Simulation summary

## V5AlC2(013) surface [Immm]
r2SCAN meta-GGA results
surface energy: 2.61 J/m²